| Compound | Space group | System | Method | Remark | Work function [eV] |
|---|---|---|---|---|---|
| IrB | P4/nmm | (100) surface, 8.5 Å film | HISS | - | 5.28 |
| intermetallic Be2Hf(11-20) surface | P6/mmm, hexagonal | 5.6 Å film | DFT-HSE06 | - | 4.43 |
| intermetallic Au8ZnAl2(001) surface | P-1, triclinic | 13.2 Å film | DFT-PBEsol | - | 4.92 |
| intermetallic BaMg2Ga6(100) surface | Immm, orthorhombic | 6.5 Å film | DFT-HSE06 | - | 3.68 |
| intermetallic Sr2Pt2Sn(100) surface | C2/c, monoclinic | 9.8 Å film | rev-vdW-DF2 | - | 2.89 |
| intermetallic SrPt2Zn4(001) surface | P4_2/mnm, tetragonal | 10.3 Å film | r²SCAN+SOC | - | 3.78 |
| Ga2GeBi(110) surface | I-42d, tetragonal | 8.5 Å film | DFT-r2SCAN | doubtful | 4.08 |
| iron nickel boride (FeNiB2) | P2_1/m, monoclinic | (010) face, 7.5 Å film | DFT-PBEsol | - | 5.17 |
| tungsten titanium oxide (WTi2O6) | - | film, in (10-10) orientation,, about 13 Å thick (on the ordered crystal's own axes), with Mo for the outermost Ti | DFT-r2SCAN | doubtful | 3.37 |
| intermetallic Hf2PdNi3Al2(11-20) surface | P3m1, trigonal | 10.2 Å film | MS-B86bl | - | 4.31 |
| LaGa2Si2 | P-3m1 | (11-20) surface, 12.8 Å film | r²SCAN+SOC | - | 3.76 |
| Au6In2Sn | C2/m | (010) surface, 8.0 Å film | HISS | - | 4.69 |
| Ta4Nb3 | R-3m | (0001) surface, 6.6 Å film | DFT-r2SCAN | - | 3.78 |
| intermetallic TaPt8(001) surface | I4/mmm, tetragonal | 3.9 Å film | DFT-PBEsol | - | 5.64 |
| thorium gold silicide (ThAu2Si2) | I4/mmm, tetragonal | (100) face, 6.5 Å film | DFT-HSE06 | - | 4.44 |
| intermetallic TaMn(110) surface | Pm-3m, cubic | 10.7 Å film | optB88-vdW | - | 4.43 |
| LaNiGe2 | Cmcm | (001) surface, 6.3 Å film | r²SCAN+rVV10 | - | 3.88 |
| intermetallic Ti2AgCu3(11-20) surface | P3m1, trigonal | 5.4 Å film | vdW-DF2 | - | 4.05 |
| titanium tantalum germanide (Ti2TaGe) | P4/mmm, tetragonal | (110) face, 11.7 Å film | DFT-HSE06 | - | 4.61 |
| intermetallic IrCo | - | film, in (010) orientation,, about 8 Å thick ({0001} on the underlying hexagonal axes), with Pt for the outermost Co | DFT-HSE06 | doubtful | 5.47 |
| intermetallic MnCo3Ga4(110) surface | P4/mmm, tetragonal | 7.9 Å film | DFT-r2SCAN | - | 4.60 |
| magnesium rhodium silicide (MgRh2Si) | Cmcm, orthorhombic | (001) face, 17.5 Å film | r²SCAN+rVV10 | - | 4.03 |
| intermetallic MgRh4Zn3(11-20) surface | R-3m, rhombohedral | 6.4 Å film | DFT-HSE06 | - | 4.65 |
| intermetallic Fe6Ga(0001) surface | R-3m, rhombohedral | 11.4 Å film | DFT-HSE06 | doubtful: the k-mesh, or the interpolation on it, may be too coarse | 3.57 |